Simulation summary

W4Mo5Se6S36 in P3 | HSE06+D3 | magnetization M 0.00 Bohr magnetons per atom
KGaS2 in C2/c | HSE06 | magnetization M 0.00 Bohr magnetons per atom
monoclinic BeGaAlGeN$_4$ in Pc | r2SCAN | magnetization M 0.00 Bohr magnetons per atom
monoclinic InSe in C2/m | rev-vdW-DF2 | magnetization M 0.00 Bohr magnetons per atom
LiCa2Mg2AlN4 in C2/m | r2SCAN | rigidity modulus 90 GPa | Young's modulus 214 GPa
monoclinic BiAuO$_2$ in P2/c | r2SCAN | D$_{calc}$ 9.47 g/cm³ | atomisation energy per atom 3.61 eV/atom
tetragonal Cs$_2$HfI$_4$Cl$_2$ in I4/mmm | HSE06 | theoretical smallest direct gap 3.09 eV | theoretical E$_{gap}$ with SO coupling 2.97 eV
Ba5Sr3Ca8Si8 in P4mm | r2SCAN+rVV10 | magnetization M 0.00 Bohr magnetons per atom
cubic Ta$_3$Ga$_2$N in P4$_1$32, (111) slab | r2SCAN | surface formation energy 1.99 J m⁻²
monoclinic TlSc$_8$Se$_3$S$_9$ in Cm | r2SCAN | theoretical band gap 0.00 eV
monoclinic AlTaO$_4$ in C2/m, face: (0 0 1) | r2SCAN+rVV10 | E$_{surf}$ of the energetically most favourable (001) termination 1.11 J m⁻²
hexagonal KMg$_3$AsTe$_2$ in P6$_3$/mmc | r2SCAN | magnetization M 0.00 Bohr magnetons per atom